{"formula": "Ba6PtS5", "sg": "C2/m, no. 12", "xc": "rev-vdW-DF2", "remark": "doubtful", "directional harmonic mean hole mass ⟨1/mh*⟩⁻¹ [m0]": 0.912}
{"formula": "Fr2Ag4Cu2Te3S", "sg": "Cm, no. 8", "xc": "PBEsol", "directional harmonic mean hole mass ⟨1/mh*⟩⁻¹ [m0]": 0.522, "E_mix (ref. FrAg2CuTe2 and FrAg2CuS2, both C2/m) [meV/atom]": 4.145}